{"formula": "TaRbSI2Cl2", "sg": "C2", "xc": "DFT (r2SCAN)", "remark": "doubtful: the cell and its end members may not have kept one structure", "mixing enthalpy with respect to C2 RbTaSCl4 and C2 RbTaSI4 [meV/atom]": 11.77}